Q: What does r2SCAN give for TlCu₂Se₂ in #139?
A: The computed band gap is 0.00 eV.

In the lab, Mn3Ge (D0_19, P63/mmc) at ambient pressure shows an ordered moment of 2.4 μB (for Mn, 77 K, composition Mn3.4Ge).
Task: estimate the SOGGA result for Mn3Ge in P63/mmc (at 12 GPa).
Answer: density of states within about 0.2 eV of the Fermi level 1.309 states/eV per atom, spin polarisation near the Fermi level 53.80 % and largest spin moment on one atom 1.328 μB

Task: estimate the M06-SX result for ordered In₀.₇₅Al₀.₂₅P₀.₅Sb₀.₅ in #8.
Answer: computed band gap 0.85 eV

Task: estimate the LDA result for Ga₃Cd in #65.
Answer: density of states within about 0.2 eV of the Fermi level 0.346 states/eV per atom and mean Fermi velocity 12.04 10⁵ m/s

Q: What does MACE-MPA-0 (machine-learned potential) give for Ta₂PbBaO₆ in #123?
A: The formation energy is -2.62 eV per atom.

Task: estimate the v2-sregTM result for Cr2OTeCl2 in Pmmn (at 1 GPa).
Answer: magnetic moment 1.08 μB per atom

Q: What does RPA@r²SCAN give for TlInF₆ in #148?
A: The formation energy is -2.25 eV per atom.

Task: estimate the HSE06 result for Zr3Rh2Ga4 in P-6 (at 16 GPa).
Answer: volume 15.7 Å³ per atom

Q: What does r²SCAN+D3(BJ) give for VWMo₂Se₅Te₃ in #6 (at 4.5 GPa) (remark: doubtful: the average over energy may be far from the value at the Fermi level itself, and can even change the other way)?
A: The density of states within about 0.4 eV of the Fermi level is 0.343 states/eV per atom.

Task: estimate the PET-OMat-S (machine-learned potential) result for AlMn₅Si₄ in #123 (remark: doubtful: it relaxed to a cell whose proportions differ from the given one's by over 8%).
Answer: elastic constant C44 90.73 GPa, Poisson's ratio (Hill average) 0.355, longitudinal speed of sound in a polycrystal 6.356 km/s, transverse speed of sound in a polycrystal 3.015 km/s and elastic Debye temperature 448.0 K

Task: estimate the HSE06 result for Ag₂Pd₅Mg in #139.
Answer: lowest optical phonon at the zone centre (negative if imaginary) 85.79 cm⁻¹

Q: What does rev-vdW-DF2 give for Pt₂HfSe₄Te₂ in #8?
A: The formation energy is -0.60 eV per atom.